ZnPt3Sr2Ge4 [P-4m2] / r2SCAN / number of 4p electrons per germanium atom in filled states: 3.2 / normalized first moment of the occupied Ge 4p projected density of states about E_F: -3.35 eV
Mo2C (molybdenum hemicarbide) [P-31m] / r2SCAN / number of 4d electrons per molybdenum atom in filled states: 5.1 / normalized first moment of the occupied Mo 4d projected density of states about E_F: -3.42 eV / number of 2p electrons per carbon atom in filled states: 3.2 / normalized first moment of the occupied C 2p projected density of states about E_F: -5.47 eV
Ti3SbN [C2/m] / r2SCAN / number of 2p electrons per nitrogen atom in filled states: 4.1 / normalized first moment of the occupied N 2p projected density of states about E_F: -5.59 eV
Ta6Ru5Rh [C2/m] / r2SCAN / number of 5d electrons per tantalum atom in filled states: 3.8 / normalized first moment of the occupied Ta 5d projected density of states about E_F: -2.94 eV / number of 4d electrons per ruthenium atom in filled states: 7.3 / normalized first moment of the occupied Ru 4d projected density of states about E_F: -2.96 eV / number of 4d electrons per rhodium atom in filled states: 8.2 / normalized first moment of the occupied Rh 4d projected density of states about E_F: -3.34 eV
UY3Li4S8 [R-3m] / r2SCAN / number of 4d electrons per yttrium atom in filled states: 1.8 / number of 6d electrons per uranium atom in filled states: 2.1 / number of 5f electrons per uranium atom in filled states: 3.1 / normalized first moment of the occupied U 5f projected density of states about E_F: -0.70 eV / number of 3p electrons per sulfur atom in filled states: 4.9 / normalized first moment of the occupied S 3p projected density of states about E_F: -4.04 eV
RhCoVGe [I-4m2] / r2SCAN / number of 3d electrons per vanadium atom in filled states: 3.9 / normalized first moment of the occupied V 3d projected density of states about E_F: -2.56 eV / number of 3d electrons per cobalt atom in filled states: 7.9 / normalized first moment of the occupied Co 3d projected density of states about E_F: -2.07 eV / number of 4d electrons per rhodium atom in filled states: 8.3 / normalized first moment of the occupied Rh 4d projected density of states about E_F: -3.67 eV
VCs3Cl7 [P4/mbm] / r²SCAN+U+rVV10 / number of 5p electrons per cesium atom in filled states: 6.0 / cesium 5p band centre (filled states only, valence band top at zero): -6.26 eV / number of 3d electrons per vanadium atom in filled states: 3.3 / vanadium 3d band centre (filled states only, valence band top at zero): -2.74 eV / number of 3p electrons per chlorine atom in filled states: 5.5 / chlorine 3p band centre (filled states only, valence band top at zero): -1.68 eV
C15H14N2O3 [Cc] / r²SCAN+rVV10 / number of 2p electrons per nitrogen atom in filled states: 3.2 / nitrogen 2p band centre (filled states only, valence band top at zero): -4.13 eV